First-principles data

We ran HSE on an O vacancy near the interface of SiO₂ on the polar faces of 4H-SiC (a-SiO₂, 0.9 Å from interface 1 with the Si-terminated (0001) face of 4H-SiC, 2-Si-bonded site) (remark: one site in one model; a metastable level; this method missed its lab check; includes rebonding) and found that its vertical level above valence band of 4H-SiC (charge +2 to +1) is 2.07 eV, its relaxation energy after the vertical transition (charge +2 to +1) is 1.13 eV and its mass-weighted displacement ΔQ between the charge states (+2/+1) is 7.8 amu^½ Å.